{"formula": "Mg6SeTe5", "sg": "#156", "xc": "MACE-MPA-0 (machine-learned potential)", "lowest optical-branch frequency at the BZ center (negative for an imaginary mode) [cm^-1]": 22.10}